With r2SCAN with a full core hole, we obtain for an O atom (neighbours Ga at 1.85 Å (which has 4 O), Ga at 1.89 Å (4 O), In at 2.09 Å (5 O)) in amorphous InGaZnO4 (cooled at 270 K/ps) (defect-free, quenched sample 6, 1 eV broadening, energy scale calibrated to ZnO's measured peak) (remark: not checked against measurements; a learned potential made the glass) an O K-edge σ$_{abs}$ at peak 1 of 3 of 1.28 Mb, an O K-edge XANES peak height (absolute cross section, 2nd of 3 peaks) of 0.52 Mb and a maximum cross-section of the 3rd of 3 peaks in the O K-edge absorption spectrum of 0.51 Mb.